{"formula": "orthorhombic samarium orthochromite", "xc": "MS2", "v_L [km/s]": 6.70, "transverse speed of sound [km/s]": 3.65, "Debye temperature θ_D [K]": 540}
{"formula": "Ni2NbSn", "sg": "Fm-3m", "xc": "revPBE", "v_L [km/s]": 4.82, "transverse speed of sound [km/s]": 1.96, "Debye temperature θ_D [K]": 254, "measured": "Debye temperature 206 K (Heusler)"}